Computed values

Calculations on Fe4HfSc (space group F-43m, #216) with PBE yield an average DOS within approximately ±0.2 eV of the Fermi level of 0.669 states/eV per atom, a spin polarisation near the Fermi level of 18.70 % and a largest local spin magnetic moment μ_spin of 1.749 μB.

Calculations on SbIn (space group C2/m) (on the lattice of AgIn) with PBEsol yield an average DOS within approximately ±0.2 eV of the Fermi level of 0.479 states/eV per atom, a ⟨v_F⟩ of 13.94 10⁵ m/s, a direction-averaged Drude plasma frequency of 12.18 eV and a directionally averaged resistivity–mean free path product of 5.306 10⁻¹⁶ Ω m².